DFT results

[DFT-r2SCAN] ordered GaSb0.75As0.25 (I-42m): modulus of rigidity = 37 GPa, elastic modulus (E) = 92 GPa
[DFT-HSE06] Ag2GeTe4Zn (Pc): theoretical smallest valence-to-conduction band separation at the same k-point = 0.96 eV
[DFT-r2SCAN] iron trigallide(111) surface (P42/mnm), no spin: surface energy per unit area = 1.4 J m-2
[r²SCAN+rVV10] GaGe2Sn2 (I-4): bulk modulus K = 55 GPa